Simulation summary

Calculations on P bound to the N vacancy in tantalum nitride TaN (P-62m) (P coordinated by 5 Ta and 2 N) with r²SCAN yield a Bader charge of P of -1.28 e and a Bader volume of P of 15.3 Å³.
Calculations on an extra P atom in amorphous Ni50Ta50 (relaxed from the largest voids, mean over sites) with r²SCAN (remark: a learned potential made the glass) yield a Bader charge of P (at rest) of -1.21 e, a Bader volume of P (at rest) of 14.5 Å³, a magnetic moment of P (at rest) of 0 μB and a distance from P to its nearest atom (at rest) of 2.19 Å.